DFT results

## K₂Rb₂S₄Se [Cmm2, no. 35]
r2SCAN+D3(BJ) results
remark: doubtful: it includes the strain energy of another functional's geometry
mixing enthalpy with respect to P-43m Rb₄SeS₄ and P-43m K₄SeS₄: 3.787 meV per atom